{"formula": "Hacac(enol)/clean GaAs(110) adsorption system", "case": "molecular adsorbate, areal density 0.74 nm⁻²", "xc": "RPBE-D3//r2SCAN+rVV10", "remark": "the same calculation in r2SCAN+rVV10 missed its lab check", "adsorption energy E_ads (negative = exothermic) [eV]": -0.73}
{"formula": "atomic H adsorbed on bare Si(111), with adatoms and rest atoms (2×2)", "case": "adsorbate density 0.65 nm^-2", "xc": "rev-vdW-DF2//r2SCAN+rVV10", "remark": "the same calculation in r2SCAN+rVV10 missed its lab check; the gap nearly closes, so it's sensitive to the cell and method", "adsorption energy E_ads (negative = exothermic) [eV]": -3.15, "adsorption energy with respect to 1/2 H₂(g) [eV]": -0.72}
{"formula": "Mo(EtCp)2 adsorbed on Mo(110)", "xc": "optB88-vdW//rev-vdW-DF2", "remark": "the same calculation in rev-vdW-DF2 missed its lab check", "energy of formation from Mo(s), CH₄(g) and H₂(g) [eV]": 10.26}
{"formula": "Ag", "sg": "Fm-3m", "case": "Ru migration by the vacancy mechanism, path: the lowest for long-range travel, on Ag's site, paired with a vacancy of Ag", "xc": "PBEsol", "remark": "a rival form or path lies close; this method missed its lab check", "lowest eigenvalue of the saddle-point elastic dipole tensor relative to the orientation-averaged ground state (positive for lattice expansion) [eV]": -0.1, "second-largest eigenvalue of the migration dipole tensor P_sad − ⟨Pgs⟩, ground state averaged over its orientations, positive sign for dilation [eV]": 0.3, "largest principal value of the saddle-point elastic dipole tensor relative to the orientationally averaged ground-state dipole tensor (positive for lattice expansion) [eV]": 7.8}
{"formula": "cubic NiAl (nickel monoaluminide)", "sg": "Pm3̄m, cubic", "case": "uniaxial tension along [111] superimposed on a constant hydrostatic pressure of 8 GPa, other stress components relaxed, stress and strain relative to the hydrostatic state", "xc": "r2SCAN", "bond distance r_Ni–Al (bond with the largest elongation, ε_tensile = 12.5%) [Å]": 2.749}
{"formula": "single Pb atom inserted into an organosilicate glass network (SiCOH) with a 2:3 ratio of methyl groups to Si atoms", "case": "charge state q = +2, electron chemical potential at midgap, average over the cells' most stable sites", "xc": "r2SCAN", "remark": "not checked against measurements; the glass is a bond-switching model", "solution energy referenced to bulk Pb [eV]": 3.16, "solution energy relative to a free Pb atom [eV]": 0.35}
{"formula": "amorphous multicomponent oxide with In, Ga and Zn cations in a mole ratio of 1:3:2", "case": "Ga atom (with a share of the trapped electrons; neighbours O at 1.88, 1.91 and 1.91 Å; nearest metal In at 2.60 Å; 4.47 Å from the defect) at interstitial H (charge -1; as a hydroxyl; nearest metals Zn at 2.4 Å, In at 2.7 Å, Ga at 2.7 Å, Zn at 2.7 Å and In at 2.8 Å)", "xc": "r2SCAN", "remark": "not checked against measurements; a learned potential made the glass; metals trap two of the electrons, and in HSE06 such forms are almost never as stable as charge +1; includes a lasting rearrangement of the glass; without the cell's charged background, about 0.2 eV higher per unit of positive charge; with the core hole its sign may differ", "initial-state Ga 1s core-level binding energy shift relative to the Ga average in the defect-free film [eV]": -0.14, "initial-state Ga 1s core-level shift (CLS) from the same atom's binding energy in the pristine structure [eV]": -0.36}
{"formula": "gas-phase reaction SiHCl₃ + CH₃CH(CH₃)OH → SiCl₃OCH(CH₃)₂ + H₂", "xc": "transition-state theory with Eckart tunneling on PBE0-D3(BJ)//ωB97X-D3(BJ)", "remark": "the same calculation in ωB97M-V missed its lab check on rates", "log10(k∞/cm³ molecule⁻¹ s⁻¹) at 100 °C": -29.0, "log10(k∞/cm³ molecule⁻¹ s⁻¹) at 200 °C": -26.3, "log10(k∞/cm³ molecule⁻¹ s⁻¹) at 300 °C": -24.4, "log10(k∞/cm³ molecule⁻¹ s⁻¹) at 400 °C": -23.1}
{"formula": "gas-phase reaction Zn(acac)2(NH3) → Zn(acac)2 + NH3", "case": "acac: acetylacetonato", "xc": "a collision-limit estimate on ωB97M(2)//PBE0-D3(BJ)", "remark": "not checked against measurements; at the collision or kT/h limit", "upper limit of log10 k∞ (k∞ in s⁻¹) at 400 °C": 13.1}
{"formula": "beta-Si3N4", "sg": "P63/m", "case": "Ta on Si's site, charge 0, spin 1/2, about Cs symmetry, nucleus: Si with 4 N at 1.73 to 1.74 Å, 4.59 Å from the atom with the most spin", "xc": "PBEsol on HSE06 geometries", "Voronoi atomic spin population ρ [electrons]": 0.009}
{"formula": "w-AlN:Y with Y at 16.7% of cation sites, filling adjacent (0001) cation layers successively", "case": "Al₄₀Y₈N₄₈ supercell, cell relaxed to zero stress, no domain walls", "xc": "r2SCAN", "remark": "not checked against measurements", "elastic constant C11 [GPa]": 316, "elastic constant C12 [GPa]": 118, "elastic constant C13 [GPa]": 112, "elastic constant C33 [GPa]": 310, "elastic constant C44 [GPa]": 52}
{"formula": "gas-phase reaction MoOF2 → MoOF + F", "xc": "a collision-limit estimate on ωB97M-V//PBE0-D3(BJ) with Lindemann falloff", "remark": "not checked against measurements", "lg(k_upper / s⁻¹) at 300 °C, 100 Pa of N₂": -35.3}
{"formula": "rocksalt hafnium nitride", "xc": "PBEsol", "remark": "not checked against measurements", "ballistic-limit conductance per cross-sectional area, current crossing the (001) plane [×10¹⁵ S/m²]": 1.08, "ballistic-limit conductance per cross-sectional area, current crossing the (110) plane [×10¹⁵ S/m²]": 1.18, "ballistic-limit conductance per cross-sectional area, current crossing the (111) plane [×10¹⁵ S/m²]": 1.21, "average Sharvin conductance per unit area over all plane orientations [×10¹⁵ S/m²]": 1.16}
{"formula": "reaction WFCl⁺(g) → WF(g) + Cl⁺(g)", "xc": "ωB97M-V//ωB97X-D3(BJ)", "remark": "not checked against measurements; includes a large, rough spin-orbit shift", "energy of dissociation at 0 K [eV]": 9.57}
{"formula": "indium zinc oxide (amorphous, 1 In per 2 Zn)", "case": "In atom (bonded to 5 O; 3.25 Å from the defect) at interstitial H (charge -1; as H on metal; nearest metals Zn at 1.6 Å, In at 2.0 Å, Zn at 2.3 Å, Zn at 2.8 Å and In at 3.3 Å)", "xc": "LAK on r2SCAN geometries", "remark": "such values missed their lab check, which had only other elements; a learned potential made the glass; usually not the lowest form at this charge", "quadrupole coupling constant C_Q of ¹¹⁵In [MHz]": 171}
{"formula": "wz-Al₀.₆₇Sc₀.₃₃N with a cation-site Ga concentration of 8.33%", "case": "(0001) film, biaxial strain ε = +2%, one quasi-random cation arrangement in an Al₂₈Sc₁₆Ga₄N₄₈ cell", "xc": "LDA", "remark": "not checked against measurements", "static relative permittivity εr normal to c at constant strain": 10.26, "clamped static relative permittivity along the c axis": 16.49}